DFT results

We ran r²SCAN on Hf5IrAl2 (I4/mcm) (remark: the magnetic order is undecided) and found that its magnetization M is 0.1 μB/atom.